FeLiKO2 (space group Cccm, #66) | r²SCAN | largest spin moment on one atom: 3.420 μB
FeBi2ScO6 (space group R3, #146), biaxial ε_∥ = +1%, (0001) plane | PBEsol (remark: not the ground state) | largest spin moment on one atom: 3.686 μB | energy relative to the unstrained cell: 2.333 meV/atom | mean in-plane stress, positive in tension: 2.825 GPa